* KYMo2O8 in No. 60: DFT-r2SCAN field gradient Vzz (Mo) -8.68 ×10²¹ V/m², field gradient's asymmetry (Mo) 0.39, quadrupole coupling size (Mo) 4.62 MHz, highest NQR line (Mo) 1.35 MHz